Calculated properties

With r²SCAN, we obtain for tetragonal BaLa4Al5 in P4/mmm a N(E_F) of 0.42 per eV per atom.
With r²SCAN, we obtain for trigonal Mg2Ga7 in P-31m a N(E_F) of 0.32 per eV per atom.
Calculations on Ta6V3Fe3C2 in Imm2 with r²SCAN yield a N(E_F) of 0.57 per eV per atom.
Calculations on tetragonal TaNbMoRh in P4mm with r²SCAN yield a N(E_F) of 0.74 per eV per atom.
Calculations on monoclinic Pd5Se4 in P21/c with r²SCAN yield a N(E_F) of 0.39 per eV per atom.
Calculations on rhombohedral Ca2LaZn9 in R-3m with r²SCAN yield a N(E_F) of 0.42 per eV per atom.
Calculations on tetragonal BaSrRh2Si2 in P4mm with r²SCAN+rVV10 yield a N(E_F) of 0.47 per eV per atom.
With r²SCAN, we obtain for monoclinic Ca6Au2S in P21/c a N(E_F) of 0.64 per eV per atom.
With r²SCAN, we obtain for rhombohedral Ag6HgF12 in R-3 a N(E_F) of 0.38 per eV per atom.
With r²SCAN, we obtain for rhombohedral ScHf2Zn9 in R-3m a N(E_F) of 0.47 per eV per atom.
With r²SCAN, we obtain for WPd6Ga in P4/mmm a N(E_F) of 0.51 per eV per atom.
With r²SCAN+rVV10, we obtain for CsZnSbTe3 in Cmcm a N(E_F) of 0.032 per eV per atom.
With r²SCAN, we obtain for rhombohedral Ca2Ni3Sn in R-3m a N(E_F) of 0.57 per eV per atom.
With r²SCAN, we obtain for trigonal dichromium triselenide in P-31c a N(E_F) of 0.036 per eV per atom.
Calculations on La2Ir2AsPO2 in P4mm with r²SCAN yield a N(E_F) of 0.28 per eV per atom.
Calculations on ScCo2RuB in P4/mmm with r²SCAN yield a N(E_F) of 0.40 per eV per atom.
With r²SCAN, we obtain for Hf3Cu2Al3 in Cmcm a N(E_F) of 0.62 per eV per atom.
Calculations on cubic AgAuZn4 in F-43m with r²SCAN yield a N(E_F) of 0.16 per eV per atom.
Calculations on cubic YIrBi in F-43m with r²SCAN+rVV10 yield a N(E_F) of 0.85 per eV per atom.
With r²SCAN, we obtain for tetragonal La2Rh5InB2 in P4/mbm a N(E_F) of 0.37 per eV per atom.
Calculations on La2AuGa2 in C2/m with r²SCAN yield a N(E_F) of 0.69 per eV per atom.
Calculations on tetragonal Pd10Au11Sn3 in P4mm with r²SCAN yield a N(E_F) of 0.21 per eV per atom.
Calculations on monoclinic Sr3Ca7Au4 in C2/m with r²SCAN yield a N(E_F) of 0.80 per eV per atom.
Calculations on orthorhombic V12Pt3As in Pmmm with r²SCAN yield a N(E_F) of 1.22 per eV per atom.
Calculations on hexagonal Zr2Ni3Zn in P63/mmc with r²SCAN yield a N(E_F) of 1.09 per eV per atom.
With r²SCAN, we obtain for tetragonal LaIrSn3 in I4mm a N(E_F) of 0.31 per eV per atom.
Calculations on MoRuB in Pnma with r²SCAN yield a N(E_F) of 0.42 per eV per atom.
With r²SCAN, we obtain for FeIr2Ge4 in C2/m a N(E_F) of 0.31 per eV per atom.
With r²SCAN+rVV10, we obtain for monoclinic Cs2HgOH in P21/m a N(E_F) of 0.47 per eV per atom.
Calculations on tetragonal V2CrNi9 in P4/mmm with r²SCAN yield a N(E_F) of 0.49 per eV per atom.
Calculations on tetragonal BaAu2GaSn in P4/nmm with r²SCAN yield a N(E_F) of 0.54 per eV per atom.
Calculations on Sc5SnSe4 in I4/m with r²SCAN yield a N(E_F) of 0.48 per eV per atom.